Q: What does r²SCAN+rVV10 on rescaled PBEsol geometries give for a (320) slab of Cu [Fm-3m, cubic] (off-cut from (110), not reconstructed) (remark: not checked against measurements)?
A: The surface energy is 2.17 J/m².
When Cu (Fm-3m) is measured, the mean surface energy is 1.65 J/m².

Q: What does DD-PBE0 on HSE06 geometries give for C on the O site (CO) in polar orthorhombic HfO₂ [Pca2₁, orthorhombic] (charge -1, spin 1/2, on the O site with 4 Hf at a mean 2.18 Å, about C1 symmetry, nucleus: Hf with 6 O at 2.05 to 2.26 Å and 1 C at 2.13 Å, 2.13 Å from the atom with the most spin) (remark: the electron may be partly the host's own)?
A: The net spin on the atom (in its Voronoi cell) is 0.004 electrons.

Task: estimate the RPBE result for off-center Ar on Ti's site in TiSi2 [Fddd] (with a the shortest axis and c the longest) (remark: not checked against measurements; a host atom left its site as it relaxed).
Answer: formation energy relative to that of Ar's most stable site (extreme Ti-rich limit, where a native defect costs no energy) 3.78 eV, formation energy relative to that of Ar's most stable site (extreme Si-rich limit, where a native defect costs no energy) 0.00 eV and formation energy relative to that of Ar's most stable site (chemical potentials midway between their two extremes) 1.26 eV

Q: What does HISS give for H interstitial near the m-ZrO₂(001)/a-SiO₂ interface (6.3 Å into the amorphous SiO2 from interface 1, bonded to 1 O at charge +1, bonded to 1 Si at charge -1, Fermi level at the VBM of monoclinic ZrO2, against H2 molecules) (remark: one site in one model; not checked against measurements)?
A: The formation energy (charge +1) is -2.90 eV and the formation energy (charge 0) is 2.30 eV.